Calculations on the V_Si-Hᵢ associate in Si (charge-state-specific ground-state geometry) with DFT-r2SCAN yield a defect relaxation volume for q = 0 of -8.1 Å³, a lowest (most negative or least positive) strain derivative of the formation energy among defect orientations, (001) biaxial tension, q = 0 of 7 meV/%, an upper bound over defect orientations of the formation energy change per unit tensile biaxial strain in the (001) plane, defect charge 0 of 172 meV/%, a strain sensitivity of the defect formation energy under [110] uniaxial tensile stress, signed minimum over orientations (q = 0) of -15 meV/% and a dE_f/dε for uniaxial stress ∥ [110] (ε > 0 in tension, q = 0, max. over orientations) of 171 meV/%.
With DD-r2SCAN, we obtain for the F_O-Si_La associate in A-La₂O₃ (charge-state-specific ground-state geometry) (remark: not checked against measurements) a defect relaxation volume for q = 0 of 3.3 Å³, a slope of the defect formation energy versus biaxial strain in the (001) plane (tensile positive) for charge state 0 of 24 meV/%, a strain sensitivity of the defect formation energy under [100] uniaxial tensile stress, signed minimum over orientations (q = 0) of -9 meV/% and a dE_f/dε for uniaxial stress ∥ [100] (ε > 0 in tension, q = 0, max. over orientations) of 12 meV/%.
With DFT-HSE06, we obtain for the Na_In defect in bixbyite In₂O₃ in No. 206 (charge-state-specific ground-state geometry) (remark: not checked against measurements) a relaxation volume of the defect with charge -2, electron chemical potential at the VBM of 5.9 Å³, a relaxation volume at charge -2, Fermi level at the bottom of the conduction band of -5.9 Å³, a gradient of formation energy against tensile biaxial strain, (001) plane, charge -2, p-type limit (EF at VBM) of -65 meV/%, a strain sensitivity of the defect formation energy under [110] uniaxial tensile stress, signed minimum over orientations (q = -2, Fermi level at VBM) of -26 meV/% and a max ∂E_form/∂ε for [110] uniaxial stress, tension positive, maximum taken over orientations, charge state q = -2, εF = VBM of -17 meV/%.
With DD-r2SCAN, we obtain for the V_Zn defect in ZnO (charge-state-specific ground-state geometry) (remark: not checked against measurements) a defect relaxation volume for q = 0 of 4.5 Å³, a slope of the defect formation energy versus biaxial strain in the (001) plane (tensile positive) for charge state 0 of -43 meV/%, a strain sensitivity of the defect formation energy under [100] uniaxial tensile stress, signed minimum over orientations (q = 0) of -18 meV/% and a dE_f/dε for uniaxial stress ∥ [100] (ε > 0 in tension, q = 0, max. over orientations) of -8 meV/%.
With DFT-HSE06, we obtain for the Mg_Al-V_N associate in AlN (charge-state-specific ground-state geometry) (remark: not checked against measurements) a relaxation volume of the defect with charge +2, electron chemical potential at the VBM of 11.2 Å³, a relaxation volume at charge +2, Fermi level at the bottom of the conduction band of 25.2 Å³, a gradient of formation energy against tensile biaxial strain, (001) plane, charge +2, p-type limit (EF at VBM) of -75 meV/%, a strain sensitivity of the defect formation energy under [100] uniaxial tensile stress, signed minimum over orientations (q = +2, Fermi level at VBM) of -43 meV/% and a max ∂E_form/∂ε for [100] uniaxial stress, tension positive, maximum taken over orientations, charge state q = +2, εF = VBM of -18 meV/%.
Calculations on the Rh_Si defect in β-SiC (charge-state-specific ground-state geometry) with DD-r2SCAN (remark: not checked against measurements) yield a relaxation volume of the defect with charge +1, electron chemical potential at the VBM of 4.2 Å³, a relaxation volume at charge +1, Fermi level at the bottom of the conduction band of 3.9 Å³, a gradient of formation energy against tensile biaxial strain, (001) plane, charge +1, p-type limit (EF at VBM) of -83 meV/% and a first derivative of the defect formation energy with respect to tensile strain, [110] uniaxial stress, q = +1, Fermi level pinned at the top of the valence band of -44 meV/%.
Calculations on the N vacancy at the energy maximum along the 1/2[1-10] slip on (110) in TiN in No. 225 with DFT-r2SCAN yield a relaxation volume Ω_rel in the bulk-like region distant from the fault of -0.4 Å³.
With DFT-r2SCAN, we obtain for the Snᵢ defect in monoclinic ZrO₂ (ground-state configuration along the migration path) (remark: not checked against measurements) a relaxation volume of the defect with charge +4, electron chemical potential at the VBM of 15.6 Å³ and a relaxation volume at charge +4, Fermi level at the bottom of the conduction band of 16.1 Å³.
With RPBE, we obtain for Sn on Ta's site next to a vacancy of Ta in Ta in Im-3m (in the lowest form on its migration path) (remark: a rival form or path lies close; the same calculation in PBEsol missed its lab check) a defect relaxation volume of -5.0 Å³.
Calculations on the Ga_Hf-V_O associate in ordered Hf₀.₅Zr₀.₅O₂ in No. 7 (ordered alloy, ground-state structure in each charge state) with DFT-r2SCAN (remark: not checked against measurements) yield a relaxation volume of the defect with charge +1, electron chemical potential at the VBM of -3.0 Å³, a relaxation volume at charge +1, Fermi level at the bottom of the conduction band of -0.9 Å³, a gradient of formation energy against tensile biaxial strain, (001) plane, charge +1, p-type limit (EF at VBM) of 87 meV/% and a first derivative of the defect formation energy with respect to tensile strain, [100] uniaxial stress, q = +1, Fermi level pinned at the top of the valence band of 21 meV/%.
Calculations on the Co_B defect in c-BAs (charge-state-specific ground-state geometry) with DD-r2SCAN (remark: not checked against measurements) yield a defect relaxation volume for q = 0 of 11.2 Å³, a lowest (most negative or least positive) strain derivative of the formation energy among defect orientations, (001) biaxial tension, q = 0 of -243 meV/%, an upper bound over defect orientations of the formation energy change per unit tensile biaxial strain in the (001) plane, defect charge 0 of -113 meV/%, a strain sensitivity of the defect formation energy under [110] uniaxial tensile stress, signed minimum over orientations (q = 0) of -120 meV/% and a dE_f/dε for uniaxial stress ∥ [110] (ε > 0 in tension, q = 0, max. over orientations) of -56 meV/%.
With DD-r2SCAN, we obtain for N on P's site next to interstitial H in zinc-blende GaP in F-43m (in its lowest form at each charge) (remark: not checked against measurements) a relaxation volume of the defect with charge -1, electron chemical potential at the VBM of -18.6 Å³, a relaxation volume at charge -1, Fermi level at the bottom of the conduction band of -15.7 Å³, a biaxial strain coefficient of the defect formation energy ((001) plane, tensile positive), lowest value over all orientations, charge state -1, Fermi energy at the valence-band edge of 117 meV/%, a largest (most positive) strain derivative of the formation energy among defect orientations, (001) biaxial tension, charge state -1, Fermi level at the valence band maximum of 128 meV/%, a strain sensitivity of the defect formation energy under [110] uniaxial tensile stress, signed minimum over orientations (q = -1, Fermi level at VBM) of 52 meV/% and a max ∂E_form/∂ε for [110] uniaxial stress, tension positive, maximum taken over orientations, charge state q = -1, εF = VBM of 73 meV/%.